Calculated properties

rhombohedral Y$_2$Ir$_2$Zn$_{15}$ (No. 166) | DFT-r2SCAN | width of hyperbolic range 0.00 eV | mean interband ε2 from 800 to 2500 nm 68
tetragonal LaCuAuSi$_2$ (No. 119) | DFT-r2SCAN | states at the Fermi level 0.26 per eV per atom